Calculated properties

compound	space group	system	method	remark	result
amorphous HfO2 with 6.7 OH per nm²	-	bis(cyclopentadienyl)ruthenium adsorbed, 1.19 nm² cell, gas at 10 Pa	transition-state theory on ωB97M-V//r2SCAN+rVV10	not checked against measurements; one patch of a glass that a learned potential made	log10 of the equilibrium fractional coverage by the intact molecule at 250 °C, ignoring reactions -2.1
dissociation of Rh(CH$_{3}$NC(CH$_{3}$)NCH$_{2}$)(CO)$_{2}$* into Rh(CO)$_{2}$* and CH$_{3}$NC(CH$_{3}$)NCH$_{2}$* on Al/Rh-terminated RhAl(110)	-	-	RPBE//rev-vdW-DF2	this method puts whole depositions too far uphill	reaction energy for separately adsorbed reactants and products -0.69 eV
reaction 3 Rh(acac)3(g) + 4 SiH4(g) → Rh3Si4(s) + 9 CH3CCH(g) + 63/8 CH2CO(g) + 9/4 CO2(g) + 8 H2(g) + 45/8 H2O(g)	-	acac: acetylacetonate	RPBE//rev-vdW-DF2	this method missed its lab check, putting depositions too far uphill	ΔE$_{el}$ for the reaction 16.58 eV; reaction free energy at 200 °C with each gas at 1 bar -5.34 eV; reaction free energy at 300 °C with each gas at 1 bar -9.42 eV; reaction free energy at 400 °C with each gas at 1 bar -13.48 eV
wurtzite GaN	P63mc	Ge on N's site, charge 0, spin 1/2, about C1 symmetry, nucleus: Ga with 3 N at 1.93 to 1.96 Å and 1 Ge at 2.26 Å, 2.26 Å from the atom with the most spin	PBEsol on HSE06 geometries	-	⁶⁹Ga quadrupole coupling constant 10.2 MHz; Voronoi spin population of the atom 0.038 electrons